| compound | case | functional | remark | vacuum work function [eV] |
|---|---|---|---|---|
| Hf3Ti2Se8Te2 | Sb substituting for Se (site 1 of 8) in a sheet, 1 in 16 | PBEsol | doubtful | 5.2 |